Computed values

1. hydroxyl-covered wurtzite-type ZnO(0001) bearing 5.6 bridge-bonded OH groups per square nanometer, surface Zn atom (bonded to 3 O, and to O of the adsorbate; 1.2 Å below the adsorbate-free surface's top heavy atom; one of 2 alike) beside intact adsorbed H2O2, θ = 0.92 nm⁻²: r2SCAN on r2SCAN+rVV10 geometries (remark: the slab has an unscreened polarization field; at best metastable, as a reacted form is lower; a bond of the surface opens) Bader effective charge of zinc in the ground state 1.32 e, final-state partial charge on Zn from Bader analysis, including the charge of the core hole 1.90 e, CLS_max − CLS_min for Zn 2p3/2 over like atoms (initial state) 0.08 eV